Calculated properties

When ordered Cd<sub>0.5</sub>Zn<sub>0.5</sub>Te [P-4m2] (under uniaxial strain of -0.5% in the [100] direction) is calculated with MACE-MPA-0 (machine-learned potential), the energy relative to the unstrained structure is 0.114 meV per atom and the uniaxial stress (tension positive) is -0.219 GPa.